DFT results

pristine Ru(0001), (tert-butylimido)tris(dimethylamido)tantalum adsorbed on a full inhibitor layer of aniline (bound by aniline → C6H6N* + ½ H2; 1.9 per nm²), less one molecule per cell,, 1.57 nm² cell by optB88-vdW//r2SCAN+rVV10 (remark: not checked against measurements) -> energy of molecular adsorption, with negative values meaning bound -2.29 eV
gaseous SiMeCl, name: chloro(methyl)silicon by binary-encounter-Bethe (BEB) theory on Hartree-Fock orbitals with an ωB97M-V threshold (remark: not checked against measurements) -> total electron ionization (EI) cross-section maximum 9.62 Å², electron energy at the ionization cross section maximum 64 eV
a single F adatom on bare GaN(10-10) by transition-state theory on rev-vdW-DF2 (remark: the same calculation in r2SCAN+rVV10 missed its lab check on barriers; the prefactor is assumed, and may be tenfold off) -> k_hop per path along the easiest direction (T = 25 °C) 2.8e+06 s⁻¹, k_hop per path along the easiest direction (T = 100 °C) 6.7e+07 s⁻¹, k_hop per path along the easiest direction (T = 250 °C) 2.7e+09 s⁻¹, k_hop per path along the easiest direction (T = 400 °C) 2.2e+10 s⁻¹
RuCp2 adsorbed on Si(100)-(2×1), with one NH2 and one H on each dimer, and every NH2 on the same side of the row, coverage 0.85 per nm², intact by RPBE-D3//r2SCAN+rVV10 (remark: not checked against measurements) -> adsorption energy (negative if bound) -0.63 eV
reaction Ti(CH3CH(CH3)OH)(CH3CH(CH3)O)(NH)* → Ti(CH3CH(CH3)O)(NH)* + CH3CH(CH3)OH* on N/Ti-terminated TiN(100) by rev-vdW-DF2 -> r(Ti···O) of the scissile bond in the transition structure 3.34 Å, TS imaginary mode frequency with a frozen slab (absolute value) 31 cm^-1, net Bader charge of the adsorbate at the transition state -0.44 e, ZPE correction to the forward barrier -0.02 eV
interstitial H in a TiN(001)/m-ZrO2(010)/TiN(001) stack with an excess of 5.5 O per nm², 2.0 Å from the electrode's outer plane at interface 1, 9.2×10¹³ per cm² by LAK (remark: one site in one model; only its sign was checked against measurements) -> shift of the metal/oxide barrier for electrons (positive toward higher effective work function) -0.10 eV
strontium-doped tetragonal ZrO2 (space group P42/nmc) with Sr on 3.12% of its cation sites and compensating vacancies on 1.56% of its O sites, clamped to the polar phase's (111) plane at -3% biaxial strain, in its own lowest orientation, one quasi-random Zr31SrO63 cell by DFT-LDA (remark: the same calculation in r2SCAN+rVV10 missed its lab check; the tetragonal cell is distorted, and is tetragonal only on average) -> relative energy (polar Pca2_1 film = 0) -47.5 meV per formula unit
rutile SnO2, In_Sn–Nb_Sn pair, charge 0, atom: O with 1 Nb at 1.91 Å, 1 Sn at 2.08 Å and 1 In at 2.25 Å, 1.9 Å from the defect by r2SCAN ΔSCF (remark: such values missed their lab check) -> O 1s core-level binding energy shift from the defect-free crystal -0.02 eV, initial-state contribution to the O 1s core-level shift relative to the perfect crystal 0.25 eV, screening contribution to the O 1s binding-energy shift with respect to the pristine crystal -0.27 eV
PtIn (C2/m), r2SCAN structure, axes b < c < a by LAK + Boltzmann transport with a constant relaxation time (remark: the same calculation in r2SCAN missed its lab check on Hall coefficients for a constant mean free path; so anisotropic that a polycrystal's value can lie far from the mean) -> ordinary Hall coefficient R0 in the weak-field limit at 295 K, averaged over directions (negative for electron-like carriers) 1.64 ×10⁻¹⁰ m³/C
Al3Nb (I4/mmm), 0.2 at.% excess Nb, D022 structure by PBEsol + dilute-defect thermodynamics (remark: the same calculation in r2SCAN missed its lab check on diffusion in compounds; a lower path may exist) -> in-plane (⟂ c) effective diffusion activation energy at 300 °C, Nb vacancy mechanism, including formation and migration terms 7.41 eV, effective activation energy for divacancy-mediated diffusion in the basal plane at 300 °C (formation + migration) 6.92 eV
a-InGaZnO (In:Ga:Zn = 3:1:2), In atom (neighbours O at 2.06, 2.12, 2.16 and 2.18 Å; H at 1.87 Å; nearest metal Zn at 3.08 Å; 1.87 Å from the defect) at an O vacancy holding one H (charge +1; as H on metal; the missing O was bonded to 3 In; nearest metals In at 2.1 Å, In at 2.2 Å, In at 2.6 Å, Zn at 3.3 Å and Zn at 3.5 Å) by r2SCAN meta-GGA (remark: not checked against measurements; a learned potential made the glass; without the cell's charged background, about 0.2 eV higher per unit of positive charge; with the core hole its sign may differ) -> ΔEB(In 1s, initial state) with respect to the pristine-film In average 0.10 eV, initial-state chemical shift of the In 1s XPS binding energy from the same atom's defect-free value 0.24 eV
a-InGaZnO (In:Ga:Zn = 1:1:4), Zn atom (bonded to 4 O; 3.58 Å from the defect) at an O vacancy (charge 0; the missing O was bonded to 1 In and 3 Zn; nearest metals Zn at 1.5 Å, Zn at 1.7 Å, In at 1.9 Å, Zn at 2.5 Å and Zn at 3.6 Å) by r2SCAN meta-GGA (remark: not checked against measurements; a learned potential made the glass; with the core hole its sign may differ) -> ΔEB(Zn 1s, initial state) with respect to the pristine-film Zn average 0.37 eV, initial-state chemical shift of the Zn 1s XPS binding energy from the same atom's defect-free value -0.07 eV